Crystal & Space group & Case & Functional & Remark & Result \\
\hline
Si vacancy near the HfO$_2$/Si(001) interface & - & 1.6 Å into the Si from interface 2, the lower (001) face of Si against HfO2, at a site bonded to 4 Si & HSE06 & one site in one model; the defect moves or rebonds away from this site; includes a wider rearrangement of the stack; not converged with the cell's size; a charge may be bound only by the small cell; this method missed its lab check & transition level above valence band of Si (+1/-1) 0.89 eV; transition level below conduction band of Si (+1/-1) 0.23 eV; transition level above valence band of amorphous HfO2 (+1/-1) 3.74 eV; transition level below conduction band of amorphous HfO2 (+1/-1) 1.81 eV \\
Nb3B4 & Immm & - & r2SCAN + Boltzmann transport & this method missed its lab check & phonon-limited resistivity at 673 K (along a) 22.3 μΩ cm; phonon-limited resistivity at 673 K (along b) 29.0 μΩ cm; phonon-limited resistivity at 673 K (along c) 31.7 μΩ cm; phonon-limited resistivity at 673 K (averaged over directions) 27.0 μΩ cm \\
cristobalite-like GeSe$_2$ & I-42d & tungsten at an interstitial site ($\mathrm{W_{i}}$) & DD-RSH-CAM & a lower state may be missing; spin-orbit coupling matters here, and is left out; less sure for a partly filled d or f shell; this method missed its lab check & transition level above valence band (+3/+2) 0.82 eV; transition level below conduction band (+3/+2) 2.03 eV; transition level above valence band (+2/+1) 1.48 eV; transition level below conduction band (+2/+1) 1.37 eV; transition level above valence band (-1/-3) 2.11 eV; transition level below conduction band (-1/-3) 0.74 eV \\
Ru2Al3 & I4/mmm & free-standing 0.44 nm thick (110) film, 2 atomic layers, 300 K, current along [1-10] & PBEsol + non-self-consistent spin-orbit coupling on rescaled r2SCAN geometries & not checked against measurements; functionals differ widely on its moments & ballistic conductance per width (Fermi level shifted by -0.2 eV) 5.62 G₀/nm; ballistic conductance per width (Fermi level shifted by -0.1 eV) 5.51 G₀/nm; ballistic conductance per width (Fermi level shifted by +0.1 eV) 4.28 G₀/nm; ballistic conductance per width (Fermi level shifted by +0.2 eV) 4.36 G₀/nm \\
heavily yttrium-doped GaN (P63mc, 6.25% of the gallium replaced, 2.7×10²¹ dopant atoms/cm³) & - & periodic doping, neutral charge state, lattice vectors held at pristine r2SCAN values, 3m symmetry at the dopant & r2SCAN & not checked against measurements & mean nearest-neighbor distance of Y 2.142 Å; shortest nearest-neighbor distance of Y 2.129 Å; longest nearest-neighbor distance of Y 2.180 Å; displacement of Y from the lattice site 0.05 Å; mean nearest-neighbor distance of the replaced atom in the undoped host 1.948 Å \\
unsaturated bond on a Si atom bonded to three O atoms, close to the interface of SiO$_2$ on Si$_{0.75}$Ge$_{0.25}$(001) strained to match Si & - & 3.6 Å into the amorphous SiO2 from interface 2, total charge 0, reaction: Si• + HF → Si-F + H & HISS & one path at one site in one model; not checked against measurements & reaction energy from separated reactants to separated products -1.14 eV \\
hydroxylated α-Al$_2$O$_3$(0001) (15.3 μ-OH nm⁻²) after Br-for-OH substitution at 5.1 nm⁻² & - & cell area 1.37 nm² & r2SCAN+rVV10 & a rebuilt layer, which a real surface needn't reach & shift of the vacuum level from the unmodified surface (against the potential deep in the slab) 2.79 eV \\
NbF5 adsorbed on Si-terminated NbSi2(10-12) precovered with 16.9 Nb per nm² & - & 1.53 nm² cell & r2SCAN+rVV10//rev-vdW-DF2 & the same calculation in rev-vdW-DF2 missed its lab check on clean surfaces; the surface itself rearranges; an adsorbed state may be short-lived; it may split as it lands; a ligand has nearly left the adsorbed molecule; the layer has a lower arrangement that the search missed; the layer is metastable & change in adsorption energy from the clean surface (positive if weaker) -4.83 eV \\